DFT results

crystal, space group, system, method, remark, result, measured
RuB4, Pnnm, +2.4% uniaxial deformation along [100], GGA-PBE, -, density of states within about 0.2 eV of the Fermi energy 0.280 states/eV per atom; energy relative to the unstrained structure 3.702 meV/atom; axial stress under uniaxial loading (tensile positive) 5.662 GPa, -
Sn3C2Ge, P3m1, -, DFT-LDA, -, density of states within about 0.2 eV of the Fermi energy 0.198 states/eV per atom, -
MnFe3, Cmmm, -, AM05, -, density of states within about 0.2 eV of the Fermi energy 1.069 states/eV per atom; average v_F 2.958 10⁵ m/s; spin polarization near the Fermi level 42.20 %; maximum site-projected spin moment 2.209 Bohr magnetons, -
CoZnAsBr, R3m, -, GGA-PBE, -, density of states within about 0.2 eV of the Fermi energy 0.353 states/eV per atom; average v_F 3.505 10⁵ m/s, -
HfNiGe2, Pmc21, "+1.5% biaxial strain in the (001) plane, other dimensions held", RPBE, -, density of states within about 0.2 eV of the Fermi energy 0.572 states/eV per atom, -
cubic Laves phase HfV2, -, (001) in-plane biaxial strain of +1%, GGA-PBEsol, -, density of states within about 0.2 eV of the Fermi energy 2.105 states/eV per atom; energy relative to the unstrained structure 0.198 meV/atom; direction-averaged in-plane stress σ_ip (positive for tension) 0.329 GPa, -
AlAg, R-3m, -, GGA-PBE, -, "density of states within about 0.2 eV of the Fermi energy 0.359 states/eV per atom; Voigt–Reuss–Hill shear modulus 21.20 GPa; Young's modulus E in the Hill approximation 58.87 GPa; energy relative to the P4/mmm phase -26.94 meV/atom; Poisson's ratio ν_H in the Hill approximation 0.389; speed of sound (longitudinal, polycrystalline) 4.198 km s⁻¹", -
FeNi, R-3m, -, r2SCAN meta-GGA, -, density of states within about 0.2 eV of the Fermi energy 0.840 states/eV per atom; average v_F 3.863 10⁵ m/s; spin polarization near the Fermi level -68.15 %; maximum site-projected spin moment 2.781 Bohr magnetons, "Fe0.5Ni0.5 (alloy, Fm-3m): ordered moment = 2.54 μB (single crystal, for Fe, 300 K, disordered, neutron scattering)"
Ge2Ga2S5, P-3m1, -, GGA-PBE, -, density of states within about 0.2 eV of the Fermi energy 0.094 states/eV per atom, -
FeSe, P4/nmm, -, DFT-LDA, doubtful, density of states within about 0.2 eV of the Fermi energy 0.745 states/eV per atom; average v_F 2.536 10⁵ m/s, -
NbMoS2Se2, P3m1, -, GGA-PBE, -, density of states within about 0.2 eV of the Fermi energy 0.470 states/eV per atom, -
TaSi4C5, R3m, -, DFT-LDA, -, density of states within about 0.2 eV of the Fermi energy 0.284 states/eV per atom, -